First-principles data

Cs2AlF7 (space group Cmmm) by DFT (r2SCAN) -> formation energy per atom -2.83 eV/atom
trigonal Ag3C6CdKN6 (space group P312) by hybrid DFT (HSE06) -> computed lowest direct bandgap 3.56 eV